First-principles data

## ZrPt7 (Fm-3m)
PET-OMAD-S (machine-learned potential) results
bulk modulus: 242 GPa

## Ag2AuBi4 (C2/m)
DFT (r2SCAN) results
bulk modulus: 60 GPa

## Al2SeSn (I-42d)
DFT (PBEsol) results
bulk modulus: 51 GPa

## Ir3Pt4W (I4/mmm)
PET-OMat-S (machine-learned potential) results
bulk modulus: 284 GPa

## Cd7Se3Te4 (R3m)
MACE-MPA-0 (machine-learned potential) results
bulk modulus: 36 GPa

## Al2Ge2O7 (C2/m), under an applied pressure of 9 GPa
DFT (r2SCAN) results
bulk modulus: 218 GPa

## Ag2Pt5Zr (I4/mmm)
hybrid DFT (HSE06) results
bulk modulus: 185 GPa

## AlPdTcTi (F-43m)
PET-OMat-S (machine-learned potential) results
bulk modulus: 180 GPa